First-principles data

We ran SOGGA on NbRu3 (No. 139) and found that its density of states within about 0.2 eV of the Fermi level is 1.072 states/eV per atom and its mean Fermi velocity is 4.544 10⁵ m/s.
We ran TPSS on a two-dimensional crystal of Hf3S2Se6Zr (No. 6) (1-layer-thick film) (remark: doubtful: it includes the strain energy of another functional's geometry) and found that its energy of formation is -1.5 eV per atom.
We ran DFT-r2SCAN on a Pb atom occupying a Sn lattice site in Hf3S2Se8Sn2 (No. 164) (sublattice concentration 1/6) and found that its calculated gap between filled and empty levels is 0.219 eV.
When Fe2Te (No. 164) is calculated with DFT (LDA), the density of states within about 0.2 eV of the Fermi level is 0.833 states/eV per atom, the spin polarisation near the Fermi level is 9.84 %, the shear modulus (Hill average) is 32.88 GPa, the Young's modulus (Hill average) is 84.92 GPa, the elastic constant C11 is 190.0 GPa and the elastic constant C12 is 84.49 GPa.
We ran MS-PBEl on AlPdV6 (No. 200) and found that its density of states within about 0.4 eV of the Fermi level is 1.261 states/eV per atom.
We ran DFT-PBEsol on the (10-10) surface of Mg3RuRh2Sn3 (P-62m) (6.5 Å film) and found that its density of states within about 0.2 eV of the Fermi level is 0.596 states/eV per atom.
We ran DFT-r2SCAN on a neutral vacant Sn site (next to 3 Ge and 1 Sn) in CGe5Sn2 (No. 6) (32-site supercell) and found that its mean outward shift of the defect site's first shell of neighbours is -0.408 Å and its largest shift of a host atom is 0.510 Å.
When a two-dimensional crystal of copper(II) tetracyanoborate (CuB2C8N8) (No. 12) (2-layer slab) is calculated with HSE06+D3, the cleavage energy is 0.4 J/m².